Computed values

HgZnS2 [No. 31] / Stillinger-Weber (force field) / bulk modulus 82 GPa
HgMg6S6Se [No. 160] / PET-OMat-S (machine-learned potential) / volume 24.2 Å³ per atom